{"compound": "ordered Mg0.25Cd0.25Zn0.5Te", "space_group": "Cm", "system": "+1.5% (001) biaxial strain", "method": "r²SCAN", "lattice constant a [angstrom]": 14.99, "b [angstrom]": 4.510, "c-axis length [angstrom]": 7.672, "ρ [g/cm3]": 5.069, "mean nearest-neighbour distance [angstrom]": 2.704, "d_min(Zn–first shell) [angstrom]": 2.650}
{"compound": "TiNbCu3", "space_group": "I4mm", "method": "GGA-PBEsol", "lattice constant a [angstrom]": 3.075, "c-axis length [angstrom]": 14.44, "ρ [g/cm3]": 8.061, "mean nearest-neighbour distance [angstrom]": 2.553, "d_min(Cu–first shell) [angstrom]": 2.493, "maximum distance from Cu to its first-shell neighbors [angstrom]": 3.233}
{"compound": "ordered CaZr0.5Ti0.5O3", "space_group": "P4/mmm", "method": "GGA-PBE", "lattice constant a [angstrom]": 4.033, "c-axis length [angstrom]": 7.998, "ρ [g/cm3]": 4.024, "mean nearest-neighbour distance [angstrom]": 2.125}
{"compound": "InAlGa2S6", "space_group": "Cm", "system": "-0.75% uniaxial strain along [010]", "method": "GGA-PBEsol", "lattice constant a [angstrom]": 15.75, "b [angstrom]": 3.650, "c-axis length [angstrom]": 7.064, "ρ [g/cm3]": 3.956, "mean nearest-neighbour distance [angstrom]": 2.315, "d_min(Al–first shell) [angstrom]": 2.369}